Calculated properties

Task: estimate the r2SCAN result for Fe8Mn4GeSi3 (space group R-3m).
Answer: number of 3d electrons per manganese atom in filled states 5.8, normalized first moment of the occupied Mn 3d projected density of states about EF -2.57 eV, number of 3d electrons per iron atom in filled states 7.1, normalized first moment of the occupied Fe 3d projected density of states about EF -1.95 eV, number of 4s electrons per germanium atom in filled states 1.4 and normalized first moment of the occupied Ge 4s projected density of states about EF -10.17 eV

Task: estimate the r2SCAN result for AgCu3 (space group P4/nmm).
Answer: number of 3d electrons per copper atom in filled states 9.8, normalized first moment of the occupied Cu 3d projected density of states about EF -2.84 eV, number of 4d electrons per silver atom in filled states 9.8 and normalized first moment of the occupied Ag 4d projected density of states about EF -5.22 eV

Q: What does r2SCAN give for Ni2Sr5 (space group C2/c)?
A: The number of 3d electrons per nickel atom in filled states is 9.2 and the normalized first moment of the occupied Ni 3d projected density of states about EF is -1.19 eV.

Q: What does r2SCAN give for Pt5Fe2Mo (space group Pbam)?
A: The number of 4d electrons per molybdenum atom in filled states is 5.2, the normalized first moment of the occupied Mo 4d projected density of states about EF is -3.11 eV, the number of 3d electrons per iron atom in filled states is 6.4, the normalized first moment of the occupied Fe 3d projected density of states about EF is -3.74 eV, the number of 5d electrons per platinum atom in filled states is 8.9 and the normalized first moment of the occupied Pt 5d projected density of states about EF is -3.86 eV.

Q: What does r2SCAN give for BaPd5Sb3 (space group Cmcm)?
A: The number of 5p electrons per antimony atom in filled states is 3.6 and the normalized first moment of the occupied Sb 5p projected density of states about EF is -3.67 eV.

Task: estimate the r2SCAN result for RuCoSrP2 (space group I-4m2).
Answer: number of 3d electrons per cobalt atom in filled states 8.0, normalized first moment of the occupied Co 3d projected density of states about EF -2.13 eV, number of 4d electrons per ruthenium atom in filled states 7.5, normalized first moment of the occupied Ru 4d projected density of states about EF -3.57 eV, number of 3p electrons per phosphorus atom in filled states 3.8 and normalized first moment of the occupied P 3p projected density of states about EF -4.56 eV

Task: estimate the r2SCAN result for IrCo5Fe2 (space group I4/mmm).
Answer: number of 3d electrons per iron atom in filled states 6.7, normalized first moment of the occupied Fe 3d projected density of states about EF -3.35 eV, number of 3d electrons per cobalt atom in filled states 7.7, normalized first moment of the occupied Co 3d projected density of states about EF -3.04 eV, number of 5d electrons per iridium atom in filled states 8.1 and normalized first moment of the occupied Ir 5d projected density of states about EF -3.72 eV

Task: estimate the r2SCAN+U result for Mo2CeTlO8 (space group P-3m1).
Answer: number of 6s electrons per thallium atom in filled states 1.9, DOS-weighted average of E − E_VBM over occupied Tl 6s states -4.82 eV, number of 6p electrons per thallium atom in filled states 0.4, DOS-weighted average of E − E_VBM over occupied Tl 6p states -5.18 eV, number of 5d electrons per cerium atom in filled states 1.0 and DOS-weighted average of E − E_VBM over occupied Ce 5d states -5.54 eV